1. Ti₇CN₆ [C2/m], V_N (q = 0) center (site 1 of 3), 42-atom simulation cell, with respect to the elemental phases: MACE-MPA-0 (machine-learned potential) formation enthalpy 2.83 eV
2. Be12W [I4/mmm], neutral Be-on-W antisite, 52-atom cell, W-rich: MACE-MPA-0 (machine-learned potential) formation enthalpy 2.58 eV